Task: estimate the ωB97M-V//ωB97X-D3(BJ) result for gaseous ZrCp(OH)3 (name: (cyclopentadienyl)trihydroxozirconium).
Answer: change in the cation's energy on relaxing from the neutral's geometry -0.81 eV

Task: estimate the ωB97M-V//ωB97X-D3(BJ) result for gaseous GaH3(NCMe) (name: (acetonitrile)trihydridogallium).
Answer: change in the cation's energy on relaxing from the neutral's geometry -1.02 eV

Task: estimate the ωB97M-V//ωB97X-D3(BJ) result for gaseous CHF2CN (name: difluoroacetonitrile).
Answer: change in the cation's energy on relaxing from the neutral's geometry -0.42 eV

Q: What does ωB97M-V//ωB97X-D3(BJ) give for gaseous Ga(OMe)3 (name: trimethoxogallium)?
A: The change in the cation's energy on relaxing from the neutral's geometry (the cation is rearranged) is -1.29 eV.

Task: estimate the ωB97M-V//ωB97X-D3(BJ) result for gaseous AlMe3(NH3) (name: amminetrimethylaluminium).
Answer: change in the cation's energy on relaxing from the neutral's geometry -0.95 eV

Task: estimate the ωB97M-V//ωB97X-D3(BJ) result for gaseous RhF(NH2) (name: amidofluororhodium) (remark: a ground state's spin is unsure; spin-contaminated).
Answer: change in the cation's energy on relaxing from the neutral's geometry -0.20 eV

Task: estimate the ωB97M-V//ωB97X-D3(BJ) result for gaseous SeBr4 (name: selenium tetrabromide).
Answer: change in the cation's energy on relaxing from the neutral's geometry (the cation is rearranged) -1.04 eV and change in the anion's energy on relaxing from the neutral's geometry -1.19 eV

Task: estimate the ωB97M-V//ωB97X-D3(BJ) result for gaseous GaCl2(OH) (name: dichloro(hydroxo)gallium).
Answer: change in the cation's energy on relaxing from the neutral's geometry -0.78 eV and change in the anion's energy on relaxing from the neutral's geometry -1.30 eV

Q: What does ωB97M-V//ωB97X-D3(BJ) give for gaseous Mo(tBu)Cl5 (name: (tert-butyl)pentachloromolybdenum) (remark: the neutral has a lower form)?
A: The change in the cation's energy on relaxing from the neutral's geometry (the cation is rearranged) is -3.25 eV.

Q: What does ωB97M-V//ωB97X-D3(BJ) give for gaseous NEt2 (name: diethylaminyl radical)?
A: The change in the cation's energy on relaxing from the neutral's geometry (the cation is rearranged) is -4.14 eV and the change in the anion's energy on relaxing from the neutral's geometry is -0.11 eV.

Task: estimate the ωB97M-V//ωB97X-D3(BJ) result for gaseous SiH(OMe) (name: hydrido(methoxo)silicon).
Answer: change in the cation's energy on relaxing from the neutral's geometry -0.54 eV and change in the anion's energy on relaxing from the neutral's geometry -0.13 eV

Task: estimate the ωB97M-V//ωB97X-D3(BJ) result for gaseous MoOBr (name: bromooxomolybdenum).
Answer: change in the cation's energy on relaxing from the neutral's geometry -0.19 eV

Q: What does ωB97M-V//ωB97X-D3(BJ) give for gaseous IrCp(CO) (name: carbonyl(cyclopentadienyl)iridium) (remark: a ground state's spin is unsure)?
A: The change in the cation's energy on relaxing from the neutral's geometry is -0.32 eV and the change in the anion's energy on relaxing from the neutral's geometry is -0.22 eV.

Q: What does ωB97M-V//ωB97X-D3(BJ) give for gaseous WI (name: tungsten monoiodide)?
A: The change in the cation's energy on relaxing from the neutral's geometry is -0.07 eV.

Q: What does ωB97M-V//ωB97X-D3(BJ) give for gaseous SiCl3(NiPr2) (name: trichloro(diisopropylamino)silane)?
A: The change in the cation's energy on relaxing from the neutral's geometry is -0.47 eV.

Task: estimate the ωB97M-V//ωB97X-D3(BJ) result for gaseous C2F5CH2OH (name: 2,2,3,3,3-pentafluoro-1-propanol).
Answer: change in the cation's energy on relaxing from the neutral's geometry -0.67 eV

Q: What does ωB97M-V//ωB97X-D3(BJ) give for gaseous TaCl4(OSiMe3) (name: tetrachloro(trimethylsiloxo)tantalum)?
A: The change in the cation's energy on relaxing from the neutral's geometry (the cation is in loosely held pieces) is -1.29 eV and the change in the anion's energy on relaxing from the neutral's geometry is -0.33 eV.

Task: estimate the ωB97M-V//ωB97X-D3(BJ) result for gaseous MoF5 (name: molybdenum pentafluoride).
Answer: change in the cation's energy on relaxing from the neutral's geometry -0.44 eV and change in the anion's energy on relaxing from the neutral's geometry -0.65 eV

Task: estimate the ωB97M-V//ωB97X-D3(BJ) result for gaseous MoCl4I (name: tetrachloroiodomolybdenum) (remark: a ground state's spin is unsure).
Answer: change in the cation's energy on relaxing from the neutral's geometry -0.11 eV

Task: estimate the ωB97M-V//ωB97X-D3(BJ) result for gaseous Zr(OiPr)4 (name: tetraisopropoxozirconium).
Answer: change in the cation's energy on relaxing from the neutral's geometry -0.71 eV

Task: estimate the ωB97M-V//ωB97X-D3(BJ) result for gaseous SiCpH (name: (cyclopentadienyl)hydridosilicon).
Answer: change in the cation's energy on relaxing from the neutral's geometry -0.99 eV and change in the anion's energy on relaxing from the neutral's geometry (the anion is rearranged) -0.30 eV

Q: What does ωB97M-V//ωB97X-D3(BJ) give for gaseous GaMe(NH2)2 (name: diamido(methyl)gallium)?
A: The change in the cation's energy on relaxing from the neutral's geometry is -0.32 eV.

Q: What does ωB97M-V//ωB97X-D3(BJ) give for gaseous P(NH2) (name: amidophosphorus) (remark: a ground state's spin is unsure)?
A: The change in the cation's energy on relaxing from the neutral's geometry is -0.30 eV and the change in the anion's energy on relaxing from the neutral's geometry is -0.04 eV.

Task: estimate the ωB97M-V//ωB97X-D3(BJ) result for gaseous HfH3(SH) (name: trihydrido(sulfanyl)hafnium).
Answer: change in the cation's energy on relaxing from the neutral's geometry (the cation is rearranged) -1.68 eV and change in the anion's energy on relaxing from the neutral's geometry -0.29 eV

Task: estimate the ωB97M-V//ωB97X-D3(BJ) result for gaseous SiHF2Cl (name: chlorodifluorosilane).
Answer: change in the cation's energy on relaxing from the neutral's geometry -0.55 eV

Q: What does ωB97M-V//ωB97X-D3(BJ) give for gaseous Mo(NtBu)2 (name: bis(tert-butylimido)molybdenum) (remark: a ground state's spin is unsure)?
A: The change in the cation's energy on relaxing from the neutral's geometry is -0.19 eV and the change in the anion's energy on relaxing from the neutral's geometry is -0.30 eV.

Task: estimate the ωB97M-V//ωB97X-D3(BJ) result for gaseous SbFCl (name: chlorofluoroantimony).
Answer: change in the cation's energy on relaxing from the neutral's geometry -0.12 eV

Task: estimate the ωB97M-V//ωB97X-D3(BJ) result for gaseous MoCp2Cl (name: chlorobis(cyclopentadienyl)molybdenum) (remark: a ground state's spin is unsure; spin-contaminated).
Answer: change in the cation's energy on relaxing from the neutral's geometry -0.14 eV

Q: What does ωB97M-V//ωB97X-D3(BJ) give for gaseous [InH3]2 (name: indium trihydride dimer)?
A: The change in the cation's energy on relaxing from the neutral's geometry (the cation is in loosely held pieces) is -2.80 eV.

Q: What does ωB97M-V//ωB97X-D3(BJ) give for gaseous PO2I (name: iododioxophosphorus)?
A: The change in the cation's energy on relaxing from the neutral's geometry is -0.20 eV and the change in the anion's energy on relaxing from the neutral's geometry is -1.32 eV.

Q: What does ωB97M-V//ωB97X-D3(BJ) give for gaseous SnHCl2 (name: dichlorohydridotin)?
A: The change in the cation's energy on relaxing from the neutral's geometry is -1.02 eV and the change in the anion's energy on relaxing from the neutral's geometry is -0.71 eV.

Task: estimate the ωB97M-V//ωB97X-D3(BJ) result for gaseous SbO2Cl (name: chlorodioxoantimony).
Answer: change in the cation's energy on relaxing from the neutral's geometry -0.51 eV and change in the anion's energy on relaxing from the neutral's geometry -1.44 eV